First-principles data

Within PBEsol on r2SCAN geometries, Hf_Pd in a-Pd80Si20 (arithmetic mean over sites) (remark: the same calculation in r2SCAN missed its lab check; a learned potential made the glass; some hops differ from the host atom's; sites were chosen for an easy hop of the host's atom) is found to have a difference in vacancy-mediated diffusion activation energy from Pd self-diffusion, taken as barrier difference less vacancy binding energy of 0.18 eV.